Q: What does r2SCAN give for a free-standing 0.7 nm thick (10-10) film of Ru (ruthenium metal) (P6_3/mmc, no. 194) (6 atomic layers, both faces Ru-terminated and cut 0.78 Å above the next layer, with 8.7 H atoms/nm² adsorbed in an ordered layer on the top face, 300 K, current along [0001]) (remark: not checked against measurements; magnetic here, unlike the bulk, perhaps spuriously; functionals differ widely on its moments)?
A: The G_ball/W (ΔE_F = -0.2 eV) is 10.4 G₀/nm, the G_ball/W (ΔE_F = -0.1 eV) is 9.85 G₀/nm, the G_ball/W (ΔE_F = +0.1 eV) is 8.98 G₀/nm and the G_ball/W (ΔE_F = +0.2 eV) is 9.96 G₀/nm.

Q: What does PBEsol + non-self-consistent spin-orbit coupling on rescaled r2SCAN geometries give for a free-standing 0.46 nm thick (100) film of ZrN (zirconium mononitride) (Fm-3m, no. 225) (2 atomic layers, 300 K, current along [011]) (remark: not checked against measurements)?
A: The G_ball/W (ΔE_F = -0.2 eV) is 6.80 G₀/nm, the G_ball/W (ΔE_F = -0.1 eV) is 7.42 G₀/nm, the G_ball/W (ΔE_F = +0.1 eV) is 8.22 G₀/nm and the G_ball/W (ΔE_F = +0.2 eV) is 8.37 G₀/nm.

Task: estimate the r2SCAN result for a free-standing 0.62 nm thick (111) film of Cu (Fm-3m) (3 atomic layers, with 9 N atoms/nm² adsorbed in an ordered layer on the top face, 300 K, current along [1-21]) (remark: not checked against measurements; the adsorbed layer is unstable against desorbing as molecules).
Answer: G_ball/W (ΔE_F = -0.2 eV) 6.47 G₀/nm, G_ball/W (ΔE_F = -0.1 eV) 6.67 G₀/nm, G_ball/W (ΔE_F = +0.1 eV) 5.24 G₀/nm and G_ball/W (ΔE_F = +0.2 eV) 4.05 G₀/nm

Task: estimate the r2SCAN result for a free-standing 4 nm thick (111) film of Ir (iridium) (Fm-3m, no. 225) (18 atomic layers, 300 K, current along [1-21]) (remark: not checked against measurements; a lower magnetic state may have been missed).
Answer: G_ball/W (ΔE_F = -0.2 eV) 86.5 G₀/nm, G_ball/W (ΔE_F = -0.1 eV) 86.9 G₀/nm, G_ball/W (ΔE_F = +0.1 eV) 85.2 G₀/nm and G_ball/W (ΔE_F = +0.2 eV) 86.1 G₀/nm